DFT results

beta-gallium sesquioxide in C2/m, monoclinic, K at the Ga position, charge +1, spin 3/2, on the Ga site with 4 O at a mean 1.84 Å, about C1 symmetry, nucleus: Ga with 6 O at 1.88 to 2.11 Å, 5.07 Å from the atom with the most spin; DD-PBE0 on HSE06 geometries (remark: a lower, rearranged state exists; the isotropic part lacks core polarization); isotropic hyperfine parameter a(⁶⁹Ga) -32.9 MHz; ⁶⁹Ga anisotropic hyperfine parameter b (A∥ = a + 2b) -0.61 MHz
hexagonal gallium mononitride, Ge at the Ga position paired with Mn at the Ga position, charge 0, spin 5/2, about C1 symmetry, nucleus: Ga with 4 N at 1.89 to 2.01 Å, 3.18 Å from the atom with the most spin; DD-PBE0 on HSE06 geometries (remark: the isotropic part lacks core polarization); isotropic hyperfine parameter a(⁶⁹Ga) 10.4 MHz; ⁶⁹Ga anisotropic hyperfine parameter b (A∥ = a + 2b) 0.57 MHz